First-principles data

| Formula | Symmetry | Case | Functional | Remark | Total spin moment m_s of the cell [μ_B] | Maximum local spin moment [μ_B] |
|---|---|---|---|---|---|---|
| Al1 Ga1 N4 Sc2 | I-4, No. 82 | lead at the scandium position (Pb_Sc) (site 2 of 2), doped with 10% lead | PBEsol | - | 0.925 | 0.126 |
| Cr2 K3 Na1 O8 | P-3m1, No. 164 | bromine at the oxygen position (Br_O) (2-fold site), doped with 12.5% bromine | PBE | - | 1 | 0.855 |
| Al1 In1 Sb2 | P3m1, No. 156 | neutral aluminum antisite on the antimony site (Al_Sb) (next to 1 Al and 3 In), 36-atom supercell | SCAN | doubtful | 0.236 | 0.014 |
| Ge1 O4 Si1 | P-421m, No. 113 | nitrogen at the oxygen position (N_O) (next to 2 Ge and 1 Si), doped with 12.5% nitrogen | PBE+D3(BJ) | - | 1 | 0.292 |
| Mg1 O2 Zn1 | R-3m, No. 166 | neutral zinc vacancy (V_Zn), 32-atom supercell | PBE+U | - | 2 | 0.275 |
| As1 Ga4 N3 | P-43m, No. 215 | silicon at the gallium position (Si_Ga), sublattice concentration 1/16 | PBEsol | doubtful | 0.219 | 0.006 |
| Mo1 S2 Te2 W1 | P-6m2, No. 187 | rhenium at the molybdenum position (Re_Mo), 1 in every 4, with -1.6% equibiaxial strain parallel to (0001) in the ordered crystal's frame | PBE+rVV10L+U | doubtful | 0.252 | 0.132 |
| defect chalcopyrite mercury selenogallate | I-4, No. 82 | tin at the gallium position (Sn_Ga) (site 2 of 2), sublattice concentration 1/10 | PBEsol | - | 0.926 | 0.124 |